Calculated properties

[revPBE+D3(BJ)] AlGaInP3(010) surface (space group Cm, No. 8), 6.0 Å thick film: ionization potential (IP) = 5.50 eV
[MS2] GaP (remark: doubtful: it includes the strain energy of another functional's geometry): E_form = -0.41 eV/atom [experiment: formation enthalpy = -0.529 eV/atom (sphalerite, 298 K, dissociation pressure)]
[GGA-PBE] CsCl-type LaMg: DOS within ~0.2 eV of EF = 1.078 states/eV per atom, avg. Fermi velocity vF = 3.456 10⁵ m/s
[BLYP] AgMg(11-20) surface (space group R-3m, No. 166), 6.0 Å thick film: work function φ = 2.86 eV
[GGA-PBE] Nb2Li16N8O (space group R-3, No. 148), Pb on the Li site (Pb(Li)) (next to 5 Li and 4 N), substitution level 1/16: ΔE_sub = 3.52 eV
[GGA-PBE] rutile HfO2(001) surface, 14.6 Å thick film: mean nearest-neighbour distance = 2.030 angstrom, film thickness (nucleus to nucleus) = 12.97 angstrom, minimum atomic pair distance r_min = 1.942 angstrom
[GGA-PBE] VWHfC3(11-20) surface (space group P3m1, No. 156), 9.4 Å thick film: mean nearest-neighbour distance = 2.042 angstrom, film thickness (nucleus to nucleus) = 8.050 angstrom, minimum atomic pair distance r_min = 1.843 angstrom
[GGA-PBEsol] GaIn2AlSe4 (space group I222, No. 23): E_form = -0.33 eV/atom
[rev-vdW-DF2] Sn2ZrHfS8 (space group Pm, No. 6), free-standing 2D crystal, 2-layer slab: ionization potential (IP) = 6.82 eV
[r²SCAN] Hf4S3Te3Se2, free-standing 2D crystal (remark: doubtful: it includes the strain energy of another functional's geometry): mixing energy relative to isostructural Hf4S3Se5 and Hf4S3Te5 sheets = 3.976 meV per atom
[revTPSS] MoSnCdO6(11-20) surface (space group P312, No. 149), 5.3 Å thick film: theoretical lowest direct band-gap energy E_dir = 2.631 eV
[rVV10] ordered ThSe0.5S2.5 (space group Pm, No. 6), free-standing 2D crystal, 2-layer slab (remark: doubtful): CBM depth below vacuum = 4.88 eV
[GGA-PBE] wurtzite BP (space group P63mc), (11-20) surface, 11.2 Å film: mean nearest-neighbour distance = 1.925 angstrom, film thickness (nucleus to nucleus) = 9.707 angstrom, minimum atomic pair distance r_min = 1.864 angstrom
[r²SCAN] Al2NP (space group R-3m, No. 166), C on the N site (C(N)), substitution level 1/7 (remark: doubtful: it includes the strain energy of another functional's geometry): ΔE_sub = 0.71 eV
[WC] InCuSe2 (space group P-4m2, No. 115), Pb on the In site (Pb(In)), substitution level 1/8 (remark: doubtful: it includes the strain energy of another functional's geometry): ΔE_sub = 1.01 eV
[GGA-PBEsol] TiCuAl4 (space group Cmmm), Li substituting for Cu, 1 in 4: unit cell dimension a = 9.014 angstrom, unit-cell parameter b = 11.12 angstrom, cell parameter along the c axis = 4.338 angstrom, mean dopant-site bond length (CN = 10) = 2.640 angstrom, per-atom volume change ΔV/V0 = 1.035 %
[DFT-LDA] MoNbS3Se (space group P3m1, No. 156), As on the Se site (As(Se)), substitution level 1/4 (remark: doubtful: it includes the strain energy of another functional's geometry): ΔE_sub = 1.51 eV
[SevenNet-l3i5 (machine-learned potential)] beta-GaAlO3 (space group C2/m), (100) surface, 11.8 Å film: surface energy σ = 0.65 J/m2
[PBE+D3(BJ)] SnVS4 (space group C2/m, No. 12), free-standing 2D crystal, 1-layer-thick film: mean nearest-neighbour distance = 2.415 angstrom, thickness between the outermost atoms = 2.893 angstrom, unit cell dimension a = 3.432 angstrom, unit-cell parameter b = 6.228 angstrom
[DFT-LDA] Ta2AsP (space group Imm2), (010) surface, 6.8 Å film (remark: doubtful: it includes the strain energy of another functional's geometry): surface energy σ = 2.83 J/m2
[RPBE] HfZrO4 (space group Pmmn), (010) surface, 5.4 Å film (remark: doubtful: it includes the strain energy of another functional's geometry): surface energy σ = 1.41 J/m2
[GGA-PBEsol] Mg2NaKAs2 (space group P4mm, No. 99), neutral Na antisite on the Mg site (Na(Mg)), 24-site supercell, all Δμ = 0 relative to the elemental phases: ΔEf = 1.51 eV
[r²SCAN+D3(BJ)] Hf3SSe5 (space group Cm, No. 8), free-standing 2D crystal, 3-layer slab (remark: doubtful): ionization potential (IP) = 5.91 eV
[DFT-LDA] InSb, neutral Sb antisite on the In site (Sb(In)), 32-atom host supercell (remark: doubtful: the moment doesn't fit the electron count, so bands are partly filled on this k-mesh): total spin magnetic moment of the cell = 0.741 μ_B, largest on-site spin moment = 0.143 μ_B